Computed values

clean GaAs(110) surface under +1.5% in-plane strain, reaction AsH3(g) → AsH2* + H* (dissociative adsorption; AsH2 goes to the Ga atom and H to the As atom) at two bonded surface atoms (bare Ga and bare As), in-plane supercell area 1.39 nm²; r2SCAN+rVV10; QTAIM (Bader) charge of the reacting Ga atom at the transition state 0.72 e; QTAIM (Bader) charge of the reacting H atom at the transition state 0.01 e